{"compound": "hydroxylated monoclinic HfO2(-111), with 2.3 terminal OH and 2.3 bridging OH per nm²", "system": "Cl atom (bonded to Si, and to Hf of the surface; Cl-Si 2.26 Å, Cl-surface Hf 2.70 Å) of intact adsorbed SiCl4, coverage 0.76 per nm²", "method": "r2SCAN+rVV10", "remark": "at best metastable, as a reacted form is lower", "z − z(top heavy atom of the adsorbate-free surface) [Å]": 0.8}
{"compound": "(2×2)-O_hcp/Ru(0001) at θ_O = 0.25", "system": "F atom (in C4F5; bonded to C; F-C 1.39 Å; one of 3 alike) of reacted hexafluorobutadiene (split into F (on Ru) and C4F5 (on O and Ru)), coverage 0.99 × 10¹⁴ cm⁻²", "method": "r2SCAN+rVV10", "remark": "other products may be lower", "z − z(top heavy atom of the adsorbate-free surface) [Å]": 1.4}
{"compound": "bare Si(100), with buckled dimers (p(2×2))", "system": "F atom (in F3S; bonded to S; F-S 1.61 Å) of reacted SF6 (split into F3S (on Si) and 3 × F (on Si)), coverage 0.85 per nm²", "method": "r2SCAN+rVV10", "remark": "other products may be lower", "z − z(top heavy atom of the adsorbate-free surface) [Å]": 1.3}
{"compound": "bare NiAl(110)", "system": "O atom (bonded to C and Si, and to Al of the surface; O-C 1.44 Å, O-Si 1.95 Å, O-surface Al 1.85 Å; one of 2 alike) of intact adsorbed Si(OEt)4, coverage 1.08 per nm²", "method": "r2SCAN+rVV10", "remark": "partly dissociated, with a bond stretched by over 18%", "z − z(top heavy atom of the adsorbate-free surface) [Å]": 1.9}
{"compound": "Ir(111), with a quarter layer of O in fcc hollows (2×2)", "system": "Cl atom (in Cl5W; bonded to W; Cl-W 2.25 Å; one of 2 alike) of reacted WCl6 (split into Cl5W (on Ir and O) and Cl (on Ir)), coverage 0.98 per nm²", "method": "r2SCAN+rVV10", "remark": "other products may be lower", "z − z(top heavy atom of the adsorbate-free surface) [Å]": 3.4}
{"compound": "adsorbate-free Mo(110)", "system": "C atom (bonded to O and W, and to 3 Mo of the surface; C-O 1.26 Å, C-W 2.23 Å, C-surface Mo 2.08 to 2.60 Å) of intact adsorbed W(CO)6, coverage 0.89 × 10¹⁴ cm⁻²", "method": "r2SCAN+rVV10", "remark": "partly dissociated, with a bond stretched by over 18%", "z − z(top heavy atom of the adsorbate-free surface) [Å]": 1.7}